Simulation summary

Q: What does r²SCAN give for Cr1 Ga1 O6 Te1 (space group P4_2nm)?
A: The density is 6.13 g/cm3, the formation energy with respect to competing phases is 1 meV/atom and the cohesive energy is 4.63 eV per atom.

Q: What does PBEsol give for Sb1 Tc2 Ti1 (space group Fm-3m)?
A: The density is 9.86 g/cm3, the formation energy with respect to competing phases is -32 meV/atom and the DOS(EF) is 0.53 per eV per atom.

Q: What does r²SCAN give for In3 Pd2 Y3 (space group P-62m)?
A: The density is 7.32 g/cm3, the formation energy with respect to competing phases is 26 meV/atom, the cohesive energy is 4.29 eV per atom and the DOS(EF) is 0.53 per eV per atom.

Q: What does r²SCAN give for Ti1 W3 (space group Immm)?
A: The density is 15.71 g/cm3, the formation energy with respect to competing phases is 23 meV/atom, the cohesive energy is 7.20 eV per atom and the DOS(EF) is 0.74 per eV per atom.

Q: What does r²SCAN give for Ga9 Ni13 (space group C2/m)?
A: The density is 8.79 g/cm3, the formation energy with respect to competing phases is -5 meV/atom, the cohesive energy is 4.27 eV per atom and the DOS(EF) is 0.45 per eV per atom.

Task: estimate the r²SCAN result for Li1 N8 Ti7 (space group Pmmm).
Answer: density 5.03 g/cm3, formation energy with respect to competing phases 14 meV/atom, cohesive energy 6.39 eV per atom and DOS(EF) 0.34 per eV per atom

Q: What does r²SCAN+U give for ZnNi4O5 (space group C2/m)?
A: The density is 6.81 g/cm3 and the formation energy with respect to competing phases is 25 meV/atom.

Task: estimate the r²SCAN result for Ga3 Ge1 (space group Fm-3m).
Answer: density 6.38 g/cm3, formation energy with respect to competing phases 270 meV/atom, cohesive energy 2.83 eV per atom and DOS(EF) 0.43 per eV per atom

Task: estimate the r²SCAN result for In1 Pt7 (space group Fm-3m).
Answer: density 19.55 g/cm3, formation energy with respect to competing phases 1 meV/atom, cohesive energy 5.49 eV per atom and DOS(EF) 1.21 per eV per atom

Task: estimate the r²SCAN result for ScGeSi (space group Cmcm).
Answer: density 4.56 g/cm3, formation energy with respect to competing phases 51 meV/atom, cohesive energy 4.74 eV per atom and DOS(EF) 0.34 per eV per atom

In experiments on CaSn(BO3)2 (R-3), the density is 4.2 g/cm³ (nordenskioldine, dolomite type, measured specific gravity).
Task: estimate the r²SCAN result for nordenskiöldine (CaSn(BO3)2).
Answer: density 4.17 g/cm3, formation energy with respect to competing phases -20 meV/atom and cohesive energy 6.08 eV per atom

Task: estimate the r²SCAN+rVV10 result for In1 N1 O1 Zn1 (space group P3m1).
Answer: density 6.34 g/cm3, formation energy with respect to competing phases 62 meV/atom and cohesive energy 3.84 eV per atom

Q: What does r²SCAN+rVV10 give for Ba6 F26 Zn7 (space group C2/m)?
A: The density is 5.47 g/cm3, the formation energy with respect to competing phases is -1 meV/atom and the cohesive energy is 4.63 eV per atom.

Q: What does r²SCAN+rVV10 give for Al5 Cu1 O8 (space group F-43m)?
A: The density is 4.23 g/cm3, the formation energy with respect to competing phases is 118 meV/atom and the cohesive energy is 6.21 eV per atom.

Q: What does r²SCAN give for hexagonal Mn3Sn?
A: The density is 7.13 g/cm3, the formation energy with respect to competing phases is 17 meV/atom, the cohesive energy is 3.28 eV per atom and the DOS(EF) is 0.73 per eV per atom.

Q: What does r²SCAN+rVV10 give for Bi2 In1 Sr1 (space group P4/nmm)?
A: The density is 8.11 g/cm3, the formation energy with respect to competing phases is 86 meV/atom, the cohesive energy is 2.91 eV per atom and the DOS(EF) is 0.39 per eV per atom.

Task: estimate the r²SCAN+U result for MgMo2O2(PO4)2 (space group P1).
Answer: density 3.87 g/cm3 and formation energy with respect to competing phases 38 meV/atom

Q: What does r²SCAN give for Mg3In2S6 (space group C2)?
A: The density is 3.70 g/cm3, the formation energy with respect to competing phases is 59 meV/atom and the cohesive energy is 3.73 eV per atom.

In the lab, CsFeCl4 (Pnma) shows a density of 2.74 g/cm³ (BaSO4 type, single crystal).
Q: What does r²SCAN+U+rVV10 give for CsFeCl4 (cesium tetrachloroferrate(III)) (space group Pnma)?
A: The density is 2.90 g/cm3 and the formation energy with respect to competing phases is 9 meV/atom.

Q: What does r²SCAN+rVV10 give for Hf3 Mg5 (space group P4/mmm)?
A: The density is 6.14 g/cm3, the formation energy with respect to competing phases is 28 meV/atom, the cohesive energy is 3.61 eV per atom and the DOS(EF) is 0.64 per eV per atom.

Q: What does r²SCAN+rVV10 give for OF2 (oxygen difluoride) (space group Aea2)?
A: The density is 2.16 g/cm3, the formation energy with respect to competing phases is 88 meV/atom and the cohesive energy is 1.56 eV per atom.

Task: estimate the r²SCAN result for Y3TlN (space group Pm-3m).
Answer: density 7.26 g/cm3, formation energy with respect to competing phases -74 meV/atom, cohesive energy 4.96 eV per atom and DOS(EF) 0.39 per eV per atom

Q: What does r²SCAN give for Ru15 V1 (space group P-6m2) (no spin)?
A: The density is 12.08 g/cm3, the cohesive energy is 6.24 eV per atom and the DOS(EF) is 0.743 per eV per atom.

Task: estimate the r²SCAN result for Cu2 Ga3 Zr2 (space group Cmcm).
Answer: density 7.54 g/cm3, formation energy with respect to competing phases 9 meV/atom, cohesive energy 4.46 eV per atom and DOS(EF) 0.25 per eV per atom